Computed values

| Formula | Space group | Theory | ΔEf [eV per atom] |
|---|---|---|---|
| MnPd2Pt9 | P4/mmm | DFT (r2SCAN) | -0.20 |